Calculated properties

Li<sub>2</sub>CrW<sub>2</sub>O<sub>8</sub> (#2)
functional: r2SCAN+U
modulus of rigidity (G): 51 GPa
tensile modulus: 133 GPa

Mg3IrO6 (R-3)
functional: r²SCAN
modulus of rigidity (G): 70 GPa
tensile modulus: 180 GPa